Simulation summary

| crystal | symmetry | theory | bulk modulus K [GPa] |
|---|---|---|---|
| monoclinic Al4Te3SSe2 | Cm, #8 | DFT-r2SCAN | 25 |
| PbZnTe2 | R3m | MACE-MPA-0+D3(BJ) (machine-learned potential) | 26 |
| Ti4AuGaC2 | P-6m2 | MACE-MPA-0 (machine-learned potential) | 139 |
| Sc3As2S | Immm | PET-MAD-S 1.6 (machine-learned potential) | 85 |
| monoclinic Li2BaSrBi2 | C2/m, #12 | DFT-HSE06 | 30 |
| tetragonal Zr4Ni4LiAg | P4/m, #83 | SevenNet-l3i5 (machine-learned potential) | 122 |
| tetragonal ZrTiAg | P4/nmm, #129 | DFT-PBEsol | 119 |
| tetragonal ZrRu2SiGe | I4mm, #107 | DFT-HSE06 | 199 |
| Pt2Cu13 | P-1 | DFT-PBEsol | 183 |
| Sn2BiSbSe5 | Cm | DFT-PBEsol | 40 |
| monoclinic La5YAs6 | C2/m, #12 | PET-OMAD-S (machine-learned potential) | 74 |
| Zn2In3 | P4/mbm | DFT-PBEsol | 53 |